Calculations on alpha-AlH3 (+2% strain along [0001], no Poisson relaxation) with DFT-PBE yield a ⟨dNN⟩ of 1.729 Å, a minimum first-shell distance around Al of 1.729 Å and a distance from aluminum to the furthest atom in its first coordination sphere of 1.729 Å. Calculations on Au2AlGaSSe3 [P3m1] (on the lattice of In2AlGaSSe3) with PBE+D3(BJ) yield a ⟨dNN⟩ of 2.464 Å and an average Au-site bond length (4 nearest neighbors) of 2.489 Å. Calculations on Ni2BaP2O8 [R-3] (+1.5% biaxial strain parallel to (10-10), zero out-of-plane strain) with DFT-PBEsol yield a ⟨dNN⟩ of 1.728 Å, a minimum first-shell distance around O of 1.529 Å and a distance from oxygen to the furthest atom in its first coordination sphere of 1.571 Å. Calculations on a sheet of NbSe2 (+2.4% biaxial strain in its plane) with DFT-PBE yield a ⟨dNN⟩ of 2.636 Å, a thickness between the outermost atoms of 3.304 Å, a minimum first-shell distance around Nb of 2.636 Å and a distance from niobium to the furthest atom in its first coordination sphere of 2.636 Å. Calculations on Al3Cu4PtRu4 [Cm] (+2% biaxial strain parallel to (001), zero out-of-plane strain) with DFT-PBE yield a ⟨dNN⟩ of 2.455 Å, a minimum first-shell distance around Pt of 2.406 Å and a distance from platinum to the furthest atom in its first coordination sphere of 2.638 Å. With DFT-PBE, we obtain for HfSrP6 [Cm] (keeping the SrHfAs6 lattice) a ⟨dNN⟩ of 2.384 Å and a mean first-shell distance at the P site of 2.699 Å. Calculations on Al2GaNAs2 [P3m1] (on the lattice of Al2GaNP2) with DFT-PBEsol yield a ⟨dNN⟩ of 2.133 Å and an average As-site bond length (4 nearest neighbors) of 2.329 Å. With DFT-PBE, we obtain for Pb3SnTi2O9 [Pmm2] (+3.6% biaxial strain in the (010) plane, other dimensions held) a ⟨dNN⟩ of 2.034 Å, a minimum first-shell distance around Pb of 2.447 Å and a distance from lead to the furthest atom in its first coordination sphere of 3.032 Å. Calculations on Sn3S2Se [P-3m1] (keeping the Pb3S2Se lattice) with DFT-PBEsol yield a ⟨dNN⟩ of 2.971 Å and an average Sn-site bond length (6 nearest neighbors) of 2.984 Å. With DFT-PBE, we obtain for AgTa [Cmmm] (keeping the WAg lattice) a ⟨dNN⟩ of 2.705 Å and an average Ta-site bond length (14 nearest neighbors) of 2.994 Å. Calculations on YS [Fm-3m] (keeping the LaS lattice) with DFT-PBEsol yield a ⟨dNN⟩ of 2.902 Å and an average Y-site bond length (6 nearest neighbors) of 2.902 Å. Calculations on Ni2PdPtSi4 [Pm] (+2% biaxial strain parallel to (001), zero out-of-plane strain) with DFT-PBE yield a ⟨dNN⟩ of 2.385 Å, a minimum first-shell distance around Pd of 2.383 Å and a distance from palladium to the furthest atom in its first coordination sphere of 2.871 Å. Calculations on NbCoAl2 [P4/mmm] (+1.5% shear strain between [110] and [001]) with DFT-PBEsol yield a ⟨dNN⟩ of 2.695 Å, a minimum first-shell distance around Al of 2.695 Å and a distance from aluminum to the furthest atom in its first coordination sphere of 2.724 Å. With PBE+D3(BJ), we obtain for ZrSnS3Te [P3m1] (-1.5% biaxial strain in the (0001) plane, other dimensions held) a ⟨dNN⟩ of 2.623 Å, a minimum first-shell distance around Te of 2.906 Å and a distance from tellurium to the furthest atom in its first coordination sphere of 2.932 Å. With DFT-PBE, we obtain for ordered CdSe0.4Te0.6 [R3m] (under +1.12% shear between [1-100] and [11-20]) a ⟨dNN⟩ of 2.755 Å, a minimum first-shell distance around Se of 2.684 Å and a distance from selenium to the furthest atom in its first coordination sphere of 2.755 Å. Calculations on ZnAl2O4 spinel [Fd-3m] (-2.4% biaxial strain in the (001) plane, other dimensions held) with DFT-PBE yield a ⟨dNN⟩ of 1.905 Å, a minimum first-shell distance around Zn of 1.938 Å and a distance from zinc to the furthest atom in its first coordination sphere of 1.938 Å. Calculations on AlGaIn2O6 [P-6m2] (+2% biaxial strain parallel to (11-20), zero out-of-plane strain) with DFT-PBEsol yield a ⟨dNN⟩ of 1.992 Å, a minimum first-shell distance around In of 2.204 Å and a distance from indium to the furthest atom in its first coordination sphere of 2.222 Å. Calculations on Al2LiNaO4 [Pc] (+2% biaxial strain parallel to (100), zero out-of-plane strain) with DFT-PBE yield a ⟨dNN⟩ of 1.865 Å, a minimum first-shell distance around Al of 1.754 Å and a distance from aluminum to the furthest atom in its first coordination sphere of 1.821 Å. With DFT-PBEsol, we obtain for AlGa5N5P [P3m1] (under +2.25% shear between [1-100] and [11-20]) a ⟨dNN⟩ of 1.969 Å, a minimum first-shell distance around Al of 1.897 Å and a distance from aluminum to the furthest atom in its first coordination sphere of 1.967 Å. Calculations on C15 Ir2La (+2.4% strain along [110], no Poisson relaxation) with DFT-PBE yield a ⟨dNN⟩ of 2.895 Å, a minimum first-shell distance around Ir of 2.735 Å and a distance from iridium to the furthest atom in its first coordination sphere of 2.801 Å. With rVV10, we obtain for PbCoH3 [Cmcm] (+2.4% biaxial strain parallel to (010), zero out-of-plane strain) a ⟨dNN⟩ of 1.500 Å and a distance from hydrogen to the furthest atom in its first coordination sphere of 1.691 Å. With DFT-PBE, we obtain for CaF2 [Fm-3m] (keeping the CdF2 lattice) a ⟨dNN⟩ of 2.377 Å and an average Ca-site bond length (8 nearest neighbors) of 2.377 Å. Calculations on SnSi5 [I-4m2] (-3.6% strain along [100], no Poisson relaxation) with DFT-PBEsol yield a ⟨dNN⟩ of 2.370 Å, a minimum first-shell distance around Sn of 2.517 Å and a distance from tin to the furthest atom in its first coordination sphere of 2.524 Å. With DFT-PBE, we obtain for LaS [Fm-3m] (keeping the YS lattice) a ⟨dNN⟩ of 2.764 Å and an average La-site bond length (6 nearest neighbors) of 2.764 Å.